## transition state of the gas-phase ligand exchange Pt(acac)2 + SiCl4 → Pt(acac)Cl + SiCl3OC(CH3)(CHC(CH3)(O)), singlet path, step 1 of 2; acac: acetylacetonate
ωB97X-D3(BJ) results
interatomic distance R(Pt-O) for the bond cleaved during the reaction: 2.02 angstrom
MBO(Pt–O) for the bond broken during the reaction: 0.60
interatomic distance R(Si-Cl) for the bond cleaved during the reaction: 2.11 angstrom
MBO(Si–Cl) for the bond broken during the reaction: 0.97
Pt-Cl internuclear distance for the bond formed in going from reactants to products: 2.71 angstrom
Pt-Cl Mayer bond order (bond formed by the reaction): 0.27